## NiIn<sub>2</sub>AlO<sub>6</sub> [#146]
DFT-PBEsol results
energy of formation: -1.72 eV per atom

## ordered In<sub>0.5</sub>Ga<sub>0.25</sub>Al<sub>0.25</sub>O [#82]
DFT-r2SCAN results
energy of formation: -1.86 eV per atom

## ZrSnPt<sub>3</sub>Se<sub>10</sub> [#156]
DFT (LDA) results
remark: doubtful: it includes the strain energy of another functional's geometry
energy of formation: -0.58 eV per atom

## C<sub>6</sub>H<sub>8</sub>P<sub>2</sub> [#14]
rVV10 results
energy of formation: -0.03 eV per atom